crystal & space group & functional & formation energy [eV atom⁻¹] \\
\hline
HfMoN2 & R-3m, rhombohedral & DFT (r2SCAN) & -1.1 \\
Sr3SbP & P21/c, monoclinic & r2SCAN+rVV10 & -1.2 \\